First-principles data

Within r2SCAN+D3(BJ), YGa2AlN4 (space group Pmm2) is found to have a formation energy from the elements of -1.07 eV/atom.

MgZn3S4 (space group P-43m) was studied in PBEsol, where its formation energy from the elements equals -0.95 eV/atom.

gamma-magnesium hydride (initial structure: Pbcn) was studied in r2SCAN, where its formation energy from the elements equals -0.27 eV/atom. In experiments on MgH2 (P42/mnm), the formation enthalpy is -74 kJ/mol (from hydrogen-saturated metal and H2 gas, van't Hoff plot).

TiAuGa2 (space group P4/mmm) was studied in r2SCAN, where its formation energy from the elements equals -0.43 eV/atom.

Zn6SnO8 (space group Fm-3m) was studied in rSCAN (remark: doubtful: it includes the strain energy of another functional's geometry), where its formation energy from the elements equals -1.58 eV/atom.

ScNb2Mo (space group Immm) was studied in HSE06 (remark: doubtful: it includes the strain energy of another functional's geometry), where its formation energy from the elements equals 0.08 eV/atom.

Within r2SCAN, CsNaCdTe2 (space group I-4m2) is found to have a formation energy from the elements of -1.02 eV/atom.

SrMg2Si2 (space group I4/mmm) was studied in HSE06 (remark: doubtful: it includes the strain energy of another functional's geometry), where its formation energy from the elements equals -0.35 eV/atom.

Within r2SCAN+rVV10, Sn3PbS8 (space group R-3) is found to have a formation energy from the elements of -0.32 eV/atom.

NbMoSSe3 (space group P3m1) was studied in optB88-vdW (remark: doubtful: it includes the strain energy of another functional's geometry), where its formation energy from the elements equals -0.83 eV/atom.

ordered Sc0.6Al0.4N (space group I4/mmm) was studied in r2SCAN, where its formation energy from the elements equals -1.76 eV/atom.

Within r2SCAN, Cs3AuCl2 (space group I4/mmm) is found to have a formation energy from the elements of -1.60 eV/atom.

Within r2SCAN, CdAg (space group P4/nmm) is found to have a formation energy from the elements of -0.03 eV/atom. Experiment gives CdAg (Pm-3m) a formation enthalpy of -10.9 kJ/mol (298 K).

LaSc2O4I (space group P4/mmm) was studied in SCAN (remark: doubtful: the cell isn't fully relaxed), where its formation energy from the elements equals -3.37 eV/atom.

Within PET-OMAD-S (machine-learned potential), Ir2PdIn2Ga (space group I4mm) is found to have a formation energy from the elements of -0.27 eV/atom.

Within MACE-MPA-0 (machine-learned potential), In5N2PSb2 (space group Imm2) is found to have a formation energy from the elements of 0.10 eV/atom.

Within LDA, IrAg2CuAl4 (space group P3m1) is found to have a formation energy from the elements of -0.32 eV/atom.

Within OFR2, Sc2O2S (space group Immm) is found to have a formation energy from the elements of -3.17 eV/atom. In the lab, Sc2O2S (hexagonal, P63/mmc) shows a formation enthalpy of -1828 kJ/mol (298 K).

Within rev-vdW-DF2, Pt2Pd2In (space group Immm) (remark: doubtful: it includes the strain energy of another functional's geometry) is found to have a formation energy from the elements of -0.21 eV/atom.

Within r2SCAN, calcium pyrovanadate (space group C2/m) is found to have a formation energy from the elements of -3.04 eV/atom. In experiments on Ca2V2O7 (P-1), the formation enthalpy is -3083.4 kJ/mol (298 K).

Within MACE-MPA-0 (machine-learned potential), ordered Mo2.5W0.5Pt (space group C2/m) is found to have a formation energy from the elements of 0.01 eV/atom.

Within r2SCAN+D3(BJ)-ATM, rubidium tin bromide (space group R-3c) is found to have a formation energy from the elements of -1.48 eV/atom.

Within SOGGA, MoRu2RhAl2 (space group P4mm) is found to have a formation energy from the elements of -0.51 eV/atom.

Within PBEsol, TaNb2Ga (space group P4/mmm) is found to have a formation energy from the elements of -0.22 eV/atom.